First-principles data

beta-YSF
functional: r2SCAN meta-GGA
m$_{e}$* (DOS): 1.7 m0
CB effective density of states at room temperature: 5.7e+19 per cm³
splitting between the lowest and second-lowest conduction bands: 0.07 eV
effective mass of holes: 0.95 m0
m$_{h}$* (DOS): 1.6 m0
VB effective density of states at room temperature: 5.2e+19 per cm³